DFT results

compound & method & remark & log10 of the site-normalized forward rate constant in s⁻¹ at unit coverages, 200 °C & log10 of the site-normalized forward rate constant in s⁻¹ at unit coverages, 300 °C & log10 of the site-normalized forward rate constant in s⁻¹ at unit coverages, 400 °C & common logarithm of the rate constant of the back reaction in s⁻¹ per site, at 300 °C and unit coverages \\
\hline
reaction Ru(MeCp)2* + O* → Ru(MeCp)* + cyclo[C(CH3)(O)CHCHCHCH]* on Ru(0001) & harmonic transition-state theory on optB88-vdW//rev-vdW-DF2 & the same calculation in rev-vdW-DF2 missed its lab check on barriers; only an estimate, as no saddle converged & 4.6 & 6.1 & 7.1 & -1.3 \\